Computed values

dhcp La; LAK; spin magnetic moment of La: 0.48 μ_B